Simulation summary

transition-state theory on rev-vdW-DF2//r2SCAN+rVV10 run on amorphous SiO2 with 4.1 OH per nm², reaction O-[C4H12NSi]* + MoCp2H2 → O-MoH(C5H5)2* + [C4H12NSi]H (MoCp2H2 = bis(cyclopentadienyl)dihydridomolybdenum) at a full inhibitor layer of bis(dimethylamino)dimethylsilane (bound by SiMe2(NMe2)2 + H* → SiC4H12N* + C2H7N; 2.1 per nm²), less one molecule per cell,, 1.45 nm² cell, gas at 10 Pa (remark: not checked against measurements; an unconfirmed saddle; one patch of a glass that a learned potential made; the reference layer relaxed to a lower form; the slab has a lower form; with estimated vibrations) finished: common logarithm of the net per-site reaction rate in s⁻¹ at 150 °C, competition from other reactions ignored = -26.7, common logarithm of the net per-site reaction rate in s⁻¹ at 250 °C, competition from other reactions ignored = -21.6, common logarithm of the net per-site reaction rate in s⁻¹ at 350 °C, competition from other reactions ignored = -18.2